Computed values

r2SCAN meta-GGA run on PdPtZr₆ (Pm3̄, No. 200), Zr_Pd⁰ defect, 32-atom cell, from the pure elements finished: formation energy = 2.03 eV
DFT (PBEsol) run on Ag₉In₅ (P3m1, No. 156), Al_In defect (site 2 of 5), 6.67% Al finished: density of states within about 0.4 eV of the Fermi level = 0.325 states/eV per atom
r2SCAN meta-GGA run on Ag3MnF7, (010) film, about 11 Å thick (on the ordered crystal's own axes), with Na for the outermost Ag finished: largest spin moment on one atom = 2.601 μB
HSE06 hybrid DFT run on GaInN₃Y (P2₁, No. 4) finished: formation energy = -0.67 eV per atom
DFT (PBEsol) run on CoPSb (P2₁/c, No. 14) finished: formation energy = -0.46 eV per atom
HSE06 hybrid DFT run on Al₄As₃Ga₂P₃ (P3m1, No. 156), Ge_Ga defect (site 1 of 2), 1 in 8 (remark: doubtful) finished: calculated widest gap near the Fermi level = 0.771 eV, net spin moment of the cell = 0.500 μB, largest spin moment on one atom = 0.079 μB
DFT (PBEsol) run on AgHgIS(010) slab (P2₁2₁2₁, No. 19), 3.8 Å film finished: ionization energy = 5.51 eV
PET-MAD-S 1.6 (machine-learned potential) run on ZrSn3S5Se3 (P3m1), neutral S vacancy (site 1 of 5), 36-atom cell, from the pure elements (remark: doubtful: it includes the strain energy of another functional's geometry) finished: formation energy = 1.53 eV
HSE06 hybrid DFT run on SrScAs (P4/nmm), (100) surface, 6.4 Å film (remark: doubtful) finished: calculated smallest direct gap = 0.366 eV
EAM (force field) run on Mo₃W₄ (C2/m, No. 12) (remark: without LO-TO splitting) finished: highest zone-center phonon = 261 cm⁻¹
MACE-MPA-0 (machine-learned potential) run on Au3In3Sb (R-3) finished: volume = 25.5 Å³ per atom
HISS run on GdMnO₈Sb₂ (P2, No. 3) finished: volume = 11.9 Å³ per atom
HSE06 hybrid DFT run on Ca₄SSb₂ (I4̄2d, No. 122), V_Ca⁰ defect, 28-atom cell (remark: doubtful: the moment doesn't fit the electron count, so bands are partly filled on this k-mesh) finished: calculated widest gap near the Fermi level = 1.292 eV, calculated gap between filled and empty levels = 0.000 eV, net spin moment of the cell = 0.779 μB, largest spin moment on one atom = 0.248 μB
DFT (PBEsol) run on cesium strontium bromide(112̄0) slab (R3c, No. 161), 4.2 Å film finished: ionization energy = 6.21 eV
r2SCAN+rVV10 run on HfSeTe (P3̄m1, No. 164) (remark: doubtful: the gap is so narrow that the bands may be crossed or inverted) finished: calculated band gap = 0.05 eV
HSE06 hybrid DFT run on InRhSrZn(112̄0) slab (R3m, No. 160), 4.4 Å film finished: density of states within about 0.2 eV of the Fermi level = 0.503 states/eV per atom
r2SCAN+SOC run on CN₃Nb₂Ta₂(112̄0) slab (P3̄m1, No. 164), 7.7 Å film finished: density of states within about 0.2 eV of the Fermi level = 0.446 states/eV per atom
HISS run on At₃CsK₂(101̄0) slab (P3̄m1, No. 164), 18.1 Å film finished: electron affinity = 2.00 eV
r2SCAN meta-GGA run on Cu6BiO8 (Fm-3m), neutral O vacancy, 30-atom cell, from the pure elements finished: formation energy = 2.16 eV
r2SCAN meta-GGA run on ClLuMoO₄(001) slab (P1̄, No. 2), 13.0 Å film finished: electron affinity = 5.54 eV
DFT (PBEsol) run on ScIrGa2 (P21/m), (001) surface, 14.4 Å film finished: work function = 3.57 eV
rMS-RPBEl run on magnesium boron nitride (P6₃/m, No. 176), V_Mg⁰ defect, 28-atom cell, from the pure elements finished: formation energy = 4.60 eV
HSE06 hybrid DFT run on AlIrTa (P6̄2m, No. 189), Ir_Al⁰ defect, 27-atom cell finished: density of states within about 0.4 eV of the Fermi level = 0.279 states/eV per atom
r2SCAN+rVV10 run on Ge3Bi2Te6 (Cm), Sb substituting for Te (site 4 of 6), 1 in 18 finished: density of states within about 0.4 eV of the Fermi level = 0.172 states/eV per atom
DFT (PBEsol) run on AgBa₂In₄Pd₃ (C222, No. 21), Cd_In defect (site 2 of 3), 1 in 12 finished: density of states within about 0.4 eV of the Fermi level = 0.577 states/eV per atom
WC run on GeNiPd (P4/nmm, No. 129), Sn_Ge defect, 1 in 8 finished: density of states within about 0.4 eV of the Fermi level = 0.244 states/eV per atom
HSE06+D3 run on Ga2TeS (C2/m), sheet, 2 layers finished: electron affinity = 3.86 eV
r2SCAN meta-GGA run on FeHf₄Zn₃ (P4/mmm, No. 123), V_Hf⁰ defect (14-fold site), 32-atom cell (remark: doubtful) finished: net spin moment of the cell = 2.461 μB
DFT (PBEsol) run on MnO₆WZn₂ (R3, No. 146), Mn_Zn⁰ defect (6-fold site), 40-atom cell, from the pure elements (remark: not the ground state) finished: formation energy = 0.18 eV
HSE06+D3(BJ) run on Al₂Mg₂Se₃Te₂ (P3̄m1, No. 164), V_Se⁰ defect (4-fold site), 36-atom cell finished: calculated widest gap near the Fermi level = 2.187 eV, calculated gap between filled and empty levels = 2.187 eV
r2SCAN meta-GGA run on AlIn₄N₆Sc (P3m1, No. 156), Cd_In defect (site 4 of 4), 1 in 16 finished: lattice constant a = 3.459 Å, lattice constant c = 16.85 Å, mean distance from the doped site to its 4 nearest neighbours = 2.220 Å, change in volume per atom = 0.236 %
DFT (PBEsol) run on La₂LuO₆Sc (P3m1, No. 156) (remark: doubtful: the cell is unstable against strain in DFT) finished: elastic constant C11 = 208.6 GPa, elastic constant C12 = 156.7 GPa, elastic constant C13 = 86.24 GPa, elastic constant C33 = 148.9 GPa, elastic constant C44 = 66.89 GPa